LaAcTh10 (P3m1), spin-paired calculation / r2SCAN+rVV10 / density ρ: 11.42 g/cm^3 / cohesive energy: 5.94 eV atom⁻¹ / total density of states (TDOS) at EF: 1.204 per eV per atom
AcNiGe2 (010) surface (Cmcm), spin-paired calculation / r2SCAN / surface energy γ: 0.91 J m-2
GaAs:Mg (N_Mg = 10^18.33 cm⁻³, T_growth = 900 °C, anion share = 0.42) / HSE (33% exact exchange) defect energies in mass action / log₁₀(p/cm⁻³): 18.33 / common logarithm of the compensating charge per cubic centimetre: 13.61 / dopant supersaturation: -0.297 eV
Li11Ta3O12F2 (P1) / r2SCAN+rVV10 / formation energy from the elements: -2.79 eV atom⁻¹
Rb3LaF6 (P2_1/c), element: F, temperature: 800, vacancies: 0 / PET-MAD, by classical dynamics (remark: an upper limit) / log10 of the F tracer diffusivity D* (or its upper limit) from 800 K MD simulations of the pristine crystal with a universal ML force field: -8.38 cm²/s / log10 of the F-ion conductivity (or its upper bound) at 800 K in the defect-free crystal from MD with a universal machine-learning potential: -3.61 S/cm
GaP with 20% GaAs, doped with 10^16.4 cm⁻³ Be, grown at 725 °C with anion share 0 and 10^−1.5 bar of hydrogen, annealed at 375 °C / VASP (PBEsol with hybrid band edges) / log₁₀(p/cm⁻³): 16.39 / dopant supersaturation: -0.853 eV
matlockite-type PbIF (001) surface / r2SCAN+rVV10 / electron affinity at the semilocal level: 4.38 eV / ionization potential (semilocal DFT): 6.39 eV
Co4Zn3Ge3 (I4/mmm) / r2SCAN / density ρ: 8.39 g/cm^3 / energy relative to competing phases: 75 meV/atom / cohesive energy: 3.51 eV atom⁻¹ / total density of states (TDOS) at EF: 0.27 per eV per atom
NaCuO2 (C2/m) / r2SCAN+rVV10 / density ρ: 4.45 g/cm^3 / energy relative to competing phases: -88 meV/atom / cohesive energy: 3.92 eV atom⁻¹
VFeAs2 (Pmn2_1) / r2SCAN / formation energy from the elements: -0.35 eV atom⁻¹
Ce2CoGe (Pmmn) / r2SCAN / density ρ: 7.59 g/cm^3 / energy relative to competing phases: -13 meV/atom / cohesive energy: 4.73 eV atom⁻¹ / total density of states (TDOS) at EF: 0.75 per eV per atom
Ca3La8N9H2 (312) surface (C2/m) / r2SCAN+rVV10 / surface energy γ: 0.85 J m-2